Calculated properties

Within HSE06, Lu4In2Se7 (P21/m) is found to have a calculated band gap of 1.04 eV.
Within r2SCAN, PrAu2Ga2 (P4/nmm) (remark: 4f moments left out) is found to have a magnetic moment of 0.00 μB per atom.
Li2Ca6Mg3ZrS12 (C2) was studied in r2SCAN+rVV10, where its formation energy equals -1.96 eV per atom.
a (001)-oriented Rb3VSe4 surface (Pnma) (slab: large) was studied in the study of adsorption in HSE06 (starting from r2SCAN+rVV10's structures), where its adsorption energy of H by HSE06 equals 0.02 eV.
Within r2SCAN, SrLa3Cr2Ru2O12 (P1) is found to have a largest atomic moment of 2.28 μB, a magnetisation of 0.15 T, a size of the spin polarisation at Fermi level of 100 % and a lead of parallel spins over the best other order of 13.4 meV per magnetic atom.
Within RPBE, a (211)-oriented Mo2CoB2 surface (Immm) is found to have an adsorption energy of whole N2 in RPBE of -0.45 eV.
Within HSE06, MgSnSe3 (Fddd) is found to have a calculated least direct gap of 0.51 eV.
Within r2SCAN, CaPaBi2 (R-3m) is found to have a bulk modulus of 47 GPa.
Within r2SCAN, NiAuSn2 (P-3m1) is found to have a magnetic moment of 0.00 μB per atom.
LaZr3N5 (P2/m) was studied in r2SCAN, where its magnetic moment equals 0.00 μB per atom.
Within r2SCAN, Ti4Nb4Re4Hg3 (I4/mmm) is found to have a density of 12.30 g/cm³, an energy above competing phases of 34 meV/atom, a cohesive energy of 5.32 eV/atom and a states at Fermi level of 0.49 per eV per atom.
NaPd3 (Pm-3m) was studied in r2SCAN (remark: the magnetic order is undecided), where its largest atomic moment equals 0.17 μB, its magnetisation equals 0.09 T, its size of the spin polarisation at Fermi level equals 1 % and its lead of parallel spins over the best other order equals 1 meV per magnetic atom.
Within r2SCAN, InAl2Cl7 (C2) is found to have a shear modulus of 3 GPa and a Young's modulus of 8 GPa.
Within r2SCAN, a (101)-oriented CoNiSi4 surface (P4/mmm) (slab: large) is found to have an adsorption energy of H by r2SCAN of -0.33 eV, an adsorption energy of S by r2SCAN of -0.76 eV and an adsorption energy of H less that of S by r2SCAN of 0.43 eV.
Within r2SCAN, a (20-21)-oriented NiAs-type VP surface (P63/mmc) is found to have a surface energy of 1.90 J/m².
ordered Cs0.75Li0.25Si (Pnma) was studied in r2SCAN, where its formation energy equals -0.19 eV per atom.
Within r2SCAN+rVV10, a (101)-oriented LiBi4S7 surface (P1) is found to have a surface energy of 0.36 J/m².
Within r2SCAN, a (100)-oriented LiLa2BiO6 surface (P21/c) is found to have a surface energy of 0.94 J/m².
Within r2SCAN, CsLu9In8Se18 (C2/m) is found to have a formation energy of -1.49 eV per atom.
Within r2SCAN, pyrochlore Dy2Pd2O7 is found to have a shear modulus of 103 GPa and a Young's modulus of 264 GPa.
VSb2I2 (P-3m1) (ion: I, by: vacancy, charge: 0, directions: 1) was studied in r2SCAN+rVV10 (on a learned potential's structures, which DFT didn't relax again where its forces were small, with any size correction from that potential's own relaxations), where its migration barrier for I by vacancies in a neutral cell along the easiest path equals 1.44 eV.
ZnRe2O8 (P-3m1) was studied in r2SCAN, where its magnetic moment equals 0.00 μB per atom.
When NiAsS (P213) is measured, the density is 5.9 g/cm³ (gersdorffite, average for mineral). gersdorffite (NiAsS) (P213) was studied in r2SCAN, where its density equals 5.97 g/cm³, its energy above competing phases equals -22 meV/atom, its cohesive energy equals 3.86 eV/atom and its states at Fermi level equals 0.49 per eV per atom.
Within r2SCAN, a neutral oxygen vacancy (VO) in SrLaRu2O6 (Pmn21) (O-rich limit) is found to have a formation energy of 4.02 eV.
a (01-12)-oriented Sr3HfGe2O9 surface (P-3m1) was studied in r2SCAN, where its surface energy equals 1.11 J/m².
Within r2SCAN, a (331)-oriented pyrochlore Sc2Ge2O7 surface (remark: may be polar) is found to have a surface energy of 1.60 J/m².
Within r2SCAN, the (001) surface of Ta3Be2B4 (C2/m) (remark: on the Be side of (001), O next to Be and Ta, H to Ta) is found to have a barrier to splitting adsorbed H2O in r2SCAN of 0.21 eV and a transition-state energy for splitting H2O in r2SCAN of -0.63 eV.
Ti3Mo2SiC4 (P63/mmc) was studied in r2SCAN, where its density equals 6.17 g/cm³, its energy above competing phases equals 60 meV/atom, its cohesive energy equals 6.72 eV/atom and its states at Fermi level equals 0.38 per eV per atom.
K2CaAu3As3 (P63/mmc) was studied in r2SCAN (remark: the magnetic order is undecided), where its largest atomic moment equals 0.13 μB, its magnetisation equals 0.02 T and its size of the spin polarisation at Fermi level equals 35 %.
K4NaInS4 (I222) was studied in r2SCAN+rVV10, where its formation energy equals -1.29 eV per atom.
GaIrO3 (R-3) was studied in r2SCAN, where its calculated band gap equals 1.45 eV.
Hf2B2O7 (P41212) was studied in r2SCAN, where its volume equals 9.4 Å³ per atom.